When V<sub>O</sub><sup>0</sup> (site 5 of 5) in monoclinic Ba<sub>2</sub>OsHO<sub>6</sub> in Cm (30-atom supercell, referenced to the pure elements) is calculated with PBEsol (remark: not the ground state; doubtful: the cell isn't fully relaxed), the E<sub>f</sub> is 2.44 eV.
We ran r2SCAN on V<sub>Sr</sub><sup>0</sup> in monoclinic Sr<sub>2</sub>MgPoO<sub>6</sub> in C2/m (30-atom supercell, referenced to the pure elements) and found that its E<sub>f</sub> is 10.21 eV.
When V<sub>N</sub><sup>0</sup> (site 3 of 4) in tetragonal YSc<sub>5</sub>N<sub>6</sub> in P4/mmm (48-atom supercell, referenced to the pure elements) is calculated with MACE-MPA-0 (machine-learned potential), the E<sub>f</sub> is 3.21 eV.
When a neutral O vacancy (3-fold site) in Hf2ZrTiO8 in P-42m (24-atom cell, from the pure elements) is calculated with optB86b-vdW (remark: doubtful: it includes the strain energy of another functional's geometry), the E<sub>f</sub> is 6.26 eV.
We ran AM05 on a neutral As interstitial in ScAs in P63/mmc (32-atom cell, Sc-rich) (remark: doubtful: it includes the strain energy of another functional's geometry) and found that its E<sub>f</sub> is 4.22 eV.
When a neutral Zn interstitial in Pt2Zn3Sn2 in P63/mmc (42-atom cell, from the pure elements) is calculated with PBEsol (remark: doubtful), the E<sub>f</sub> is 1.04 eV.
When H<sub>i</sub><sup>0</sup> in rhombohedral Y<sub>2</sub>SnC in R-3m (28-atom supercell, referenced to the pure elements) is calculated with MACE-MPA-0 (machine-learned potential), the E<sub>f</sub> is -0.41 eV.
When V<sub>Ge</sub><sup>0</sup> in trigonal Ca<sub>3</sub>PdIn<sub>3</sub>Ge<sub>2</sub> in P31m (27-atom supercell, referenced to the pure elements) is calculated with PBEsol, the E<sub>f</sub> is 1.20 eV.